Calculations on K substituting for Ba in Ba2TiSnO6 (Fm-3m) (1 in 8) with r2SCAN yield a substitution energy of 4.74 eV.